Task: estimate the r2SCAN, by a search for non-collinear orders result for Mg<sub>5</sub>Fe<sub>2</sub>O<sub>8</sub> (P-3m1, #164).
Answer: net moment μ<sub>net</sub> with unconstrained spin directions 0.00 μB per formula unit

Task: estimate the DFT-r2SCAN result for Sr<sub>2</sub>LaTaO<sub>6</sub> (P2<sub>1</sub>, #4).
Answer: atomic volume 15.0 Å³/atom

Task: estimate the r2SCAN+U result for CsFe<sub>3</sub>W<sub>2</sub>O<sub>11</sub> (P321, #150).
Answer: ΔH<sub>f</sub> -1.88 eV/atom

Q: What does DFT-r2SCAN give for a Ba<sub>6</sub>Ni<sub>3</sub>O<sub>11</sub>(001) slab (Immm, #71)?
A: The surface energy is 0.34 J/m^2.

Q: What does DFT-r2SCAN give for zinc blende boron monophosphide (F-43m, #216)?
A: The K<sub>0</sub> is 169 GPa.
Measurements on it find a bulk modulus of 174 GPa (diamond-like).

Q: What does optB86b-vdW give for AuSe2 (P2/c)?
A: The total magnetic moment per atom is 0.00 Bohr magnetons per atom.

Task: estimate the DFT-r2SCAN result for Mn<sub>2</sub>TiO<sub>6</sub> (Pmn2<sub>1</sub>, #31).
Answer: atomic volume 10.0 Å³/atom

Task: estimate the DFT-r2SCAN result for GaRuO4 (P-421m).
Answer: total magnetic moment per atom 0.00 Bohr magnetons per atom

Q: What does DFT-r2SCAN give for LaGaAl (P63/mmc)?
A: The ΔH<sub>f</sub> is -0.69 eV/atom.

Q: What does DFT-r2SCAN give for the (001) surface of BaTi2Bi2 (I4/mmm)?
A: The WF is 1.47 eV.

Q: What does r2SCAN+rVV10 give for Cu<sub>2</sub>OF<sub>2</sub> (Fddd, #70)?
A: The K<sub>0</sub> is 43 GPa.

Q: What does r2SCAN+rVV10 give for PtSb4Si4Te11 (P1)?
A: The exfoliation energy is 18.2 meV Å⁻², the monolayer ionization potential is 4.73 eV, the isolated-layer net areal moment density m/A is 0 μB per nm², the calculated difference between the minimum direct gap and the fundamental band gap of the freestanding monolayer is 0.00 eV and the calculated band gap shift of the free-standing single layer relative to the bulk is 0.41 eV.